Calculations on ZnCd4S4Se (R3m) with hybrid DFT (HSE06) yield a calculated energy gap of 2.13 eV.